{"compound": "La5InAl4", "space_group": "P4/mmm", "method": "r²SCAN", "bare intraband plasma frequency ħω_p [eV]": 2.91, "smallest eigenvalue of the unscreened plasma frequency tensor [eV]": 2.60, "energy of the lowest-lying plasmon [eV]": 11.89, "−Re(ε)/Im(ε) at a wavelength of 633 nm": 0.20, "total solar absorptance of an opaque surface [%]": 38, "T_vis of a 10 nm film [%]": 19}